First-principles data

Q: What does DFT-r2SCAN give for Ca₃Hg (Pnma, #62)?
A: The formation energy per atom is -0.35 eV atom⁻¹.
In experiments on it, the formation enthalpy is -118 kJ/mol (298 K, Knudsen effusion mass spectrometry).

Task: estimate the DFT-r2SCAN result for Ta₄Co₄Si₇ (I4/mmm, #139).
Answer: formation energy per atom -0.58 eV atom⁻¹

Task: estimate the DFT-r2SCAN result for TiNi₆Cu (P4/mmm, #123).
Answer: formation energy per atom -0.19 eV atom⁻¹

Task: estimate the DFT-PBEsol result for Hf9W4B (P63/mmc).
Answer: formation energy per atom -0.16 eV atom⁻¹

Q: What does DFT-r2SCAN give for Hf₄Pd (I4/mmm, #139)?
A: The formation energy per atom is -0.27 eV atom⁻¹.

Q: What does DFT-r2SCAN give for chalcopyrite CdSnP₂?
A: The formation energy per atom is -0.18 eV atom⁻¹.
Experimentally, it has a formation enthalpy of -89.8 kJ/mol.

Task: estimate the DFT-r2SCAN result for ScAlO₃ perovskite (Pnma, #62).
Answer: formation energy per atom -3.57 eV atom⁻¹

Task: estimate the DFT-r2SCAN result for BaS₃ (P-42₁m, #113).
Answer: formation energy per atom -1.28 eV atom⁻¹

Q: What does DFT-r2SCAN give for Ag4Cd3Sn (Pmma)?
A: The formation energy per atom is -0.01 eV atom⁻¹.

Task: estimate the DFT-r2SCAN result for PrRu₂Si₂ (I4/mmm, #139).
Answer: formation energy per atom -0.93 eV atom⁻¹

Q: What does DFT-r2SCAN give for Co₆GaGe (P4/mmm, #123)?
A: The formation energy per atom is -0.06 eV atom⁻¹.

Task: estimate the DFT-r2SCAN result for Ti₄ZnGa₃ (Fmmm, #69).
Answer: formation energy per atom -0.47 eV atom⁻¹